According to vdW-DF2, SiH4 adsorbed on bare Pd(111) (coverage 0.95 per nm², reacted: split into SiH (on Pd) and 3 × H (on Pd), 3 Si-H bonds opened) has a closest bonding distance of adsorbate Si to surface Pd of 2.28 Å.